DFT results

Crystal & Method & Remark & Migration energy of the Ti–vacancy pair on Ir sites along [$\bar{1}$11] [eV] & Migration energy of the Ti–vacancy pair on Ir sites along [1$\bar{4}$5] [eV] \\
\hline
Ti transport along the Σ7 symmetric tilt grain boundary of fcc Ir (boundary plane (321), tilt axis [$\bar{1}$11]) & GGA-PBEsol & the same calculation in r2SCAN missed its lab check & 1.64 & 1.78 \\